First-principles data

Calculations on a surface In atom (bonded to 4 O, and to 2 F of the adsorbate; 1.3 Å below the adsorbate-free surface's top heavy atom) beside intact adsorbed WF6 on InGaZnO$_{4}$ (amorphous, 6.9 surface OH per nm²) (θ = 0.86 nm⁻²) with HSE06 ΔSCF on r2SCAN+rVV10 geometries (remark: its lab check passed, but had no case like this; one small patch, and a learned potential made the glass; the surface is metastable, as it has a lower form; its calibration, in a metal, may not carry over; a bond of the surface opens) yield an In 3d5/2 core-level binding energy (CLBE, from the surface's pre-adsorption vacuum level, aligned to one measured peak) of 449.90 eV.